DFT results

With MACE-MPA-0 (machine-learned potential), we obtain for LiSbS2 (P4/mmm) an E − E(P3m1) of -48.18 meV/atom.